We ran DFT-r2SCAN on an O atom (bonded to 2 In and 1 Ga; 3.92 Å from the defect) at an O vacancy (charge 0; the missing O was bonded to 1 In, 1 Ga and 1 Zn; nearest metals Zn at 2.1 Å, In at 2.3 Å, Ga at 2.5 Å, Ga at 2.6 Å and Zn at 3.2 Å) in amorphous 3:2:1 indium-gallium-zinc oxide (remark: not checked against measurements; a learned potential made the glass; with the core hole its sign may differ) and found that its initial-state O 1s binding-energy shift (relative to its element's mean in the defect-free film) is -0.34 eV and its initial-state O 1s binding-energy shift (relative to the same atom without the defect) is 0.13 eV.

When an O atom (bonded to 2 In and 1 Ga; 3.92 Å from the defect) at interstitial H (charge -1; as a hydroxyl; nearest metals Ga at 2.4 Å, Zn at 2.6 Å, In at 2.8 Å, Ga at 3.0 Å and Ga at 3.1 Å) in amorphous 2:3:1 indium-gallium-zinc oxide is calculated with DFT-r2SCAN (remark: not checked against measurements; a learned potential made the glass; metals trap two of the electrons, and in HSE06 such forms are almost never as stable as charge +1; includes a lasting rearrangement of the glass; without the cell's charged background, about 0.2 eV higher per unit of positive charge; with the core hole its sign may differ), the initial-state O 1s binding-energy shift (relative to its element's mean in the defect-free film) is -0.55 eV and the initial-state O 1s binding-energy shift (relative to the same atom without the defect) is -0.25 eV.

We ran DFT-r2SCAN on an O atom (bonded to 1 In and 2 Ga; 2.56 Å from the defect) at an O vacancy (charge 0; the missing O was bonded to 2 In and 2 Ga; nearest metals Ga at 1.0 Å, Ga at 2.2 Å, In at 2.2 Å, In at 2.8 Å and Ga at 3.2 Å) in amorphous In-Ga oxide (In:Ga = 1:5) (remark: not checked against measurements; a learned potential made the glass; with the core hole its sign may differ) and found that its initial-state O 1s binding-energy shift (relative to its element's mean in the defect-free film) is 0.46 eV and its initial-state O 1s binding-energy shift (relative to the same atom without the defect) is 0.31 eV.

When an O atom (bonded to 2 In and 2 Zn; 2.58 Å from the defect) at an O vacancy (charge +2; the missing O was bonded to 3 In and 1 Zn; nearest metals In at 2.0 Å, Zn at 2.2 Å, In at 2.4 Å, In at 2.5 Å and In at 3.5 Å) in amorphous In-Zn mixed oxide with a molar In-to-Zn ratio of 1:1 is calculated with DFT-r2SCAN (remark: not checked against measurements; a learned potential made the glass; without the cell's charged background, about 0.2 eV higher per unit of positive charge; with the core hole its sign may differ), the initial-state O 1s binding-energy shift (relative to its element's mean in the defect-free film) is 0.58 eV and the initial-state O 1s binding-energy shift (relative to the same atom without the defect) is 0.15 eV.

We ran DFT-r2SCAN on an O atom (bonded to 4 Zn; 3.15 Å from the defect) at an O vacancy with one H 2.7 Å away (charge -1; as H on metal; the missing O was bonded to 1 In, 1 Ga and 1 Zn; the metals nearest to the vacant site are Ga at 1.6 Å, Zn at 1.7 Å, In at 2.3 Å, Zn at 3.2 Å and Zn at 3.7 Å) in amorphous 5:1:6 indium-gallium-zinc oxide (remark: not checked against measurements; a learned potential made the glass; it may ionize in a larger cell; metals trap two of the electrons, and in HSE06 such forms are almost never as stable as charge +1; without the cell's charged background, about 0.2 eV higher per unit of positive charge; with the core hole its sign may differ) and found that its initial-state O 1s binding-energy shift (relative to its element's mean in the defect-free film) is 0.27 eV and its initial-state O 1s binding-energy shift (relative to the same atom without the defect) is 0.04 eV.

We ran DFT-r2SCAN on an O atom (bonded to 1 Ga and 3 Zn; 3.26 Å from the defect) at interstitial H (charge +1; as a hydroxyl; nearest metals Ga at 2.4 Å, Zn at 2.4 Å, Ga at 3.0 Å, Zn at 3.1 Å and Zn at 3.5 Å) in amorphous Ga-Zn mixed oxide with a molar Ga-to-Zn ratio of 1:1 (remark: not checked against measurements; a learned potential made the glass; without the cell's charged background, about 0.2 eV higher per unit of positive charge; with the core hole its sign may differ) and found that its initial-state O 1s binding-energy shift (relative to its element's mean in the defect-free film) is 0.25 eV and its initial-state O 1s binding-energy shift (relative to the same atom without the defect) is -0.02 eV.

When an O atom (bonded to 1 Ga and 2 Zn; 3.18 Å from the defect) at an O vacancy holding one H (charge +1; as H on metal; the missing O was bonded to 4 Zn; nearest metals Zn at 1.9 Å, Zn at 2.0 Å, Zn at 2.0 Å, Zn at 2.4 Å and Zn at 3.1 Å) in amorphous Ga-Zn mixed oxide with a molar Ga-to-Zn ratio of 1:5 is calculated with DFT-r2SCAN (remark: not checked against measurements; a learned potential made the glass; without the cell's charged background, about 0.2 eV higher per unit of positive charge; with the core hole its sign may differ), the initial-state O 1s binding-energy shift (relative to its element's mean in the defect-free film) is -0.39 eV and the initial-state O 1s binding-energy shift (relative to the same atom without the defect) is -0.04 eV.

We ran DFT-r2SCAN on an O atom (bonded to 1 In, 1 Ga and 2 Zn; 2.88 Å from the defect) at an O vacancy holding one H (charge -1; as H on metal; the missing O was bonded to 3 In and 1 Zn; nearest metals In at 2.1 Å, In at 2.1 Å, In at 2.4 Å, Zn at 2.4 Å and Zn at 3.0 Å) in amorphous InGaZnO4 (remark: not checked against measurements; a learned potential made the glass; it may ionize in a larger cell; metals trap two of the electrons, and in HSE06 such forms are almost never as stable as charge +1; without the cell's charged background, about 0.2 eV higher per unit of positive charge; with the core hole its sign may differ) and found that its initial-state O 1s binding-energy shift (relative to its element's mean in the defect-free film) is 0.34 eV and its initial-state O 1s binding-energy shift (relative to the same atom without the defect) is 0.13 eV.